formula & symmetry & case & functional & remark & surface formation energy [J/m^2] \\
\hline
(001)-oriented MoSi2O6 surface & C2/c & 9.7 Å film & r²SCAN & - & 1.80 \\
(100)-oriented SrRhZn surface & P4/nmm & 9.0 Å film & AM05 & doubtful: it includes the strain energy of another functional's geometry & 1.08 \\